DFT results

Formula, Case, Theory, Remark, "Absolute IR intensity A per cell (E ∥ surface, both directions summed) [km/mol]"
low-cristobalite SiO2(101) (single-silanol coverage: 4.9 nm⁻²), "band of the bend of OH bonded to Si (mixed with the Si-O stretch of OH bonded to Si; motion of the slab's own bonds; 2 modes per cell) at the reacting site after the step O-Mo(NMe2)3* → O-MoH(NMe2)2* + MeN=CH2 (earlier: Mo(NMe2)4 binds at O-H and loses NMe2 as HNMe2), 1.6 nm² supercell", DFT (PBEsol), "not checked against measurements; the product may have lower forms; rough, from few k-points", 76